Computed values

[r2SCAN+rVV10//rev-vdW-DF2] the reaction acac* + H2O* → Hacac* + OH* on Ir(100), Hacac: acetylacetone (enol), acac: acetylacetonate (remark: the same calculation in rev-vdW-DF2 missed its lab check): reaction barrier referenced to the separately adsorbed reactants = 0.64 eV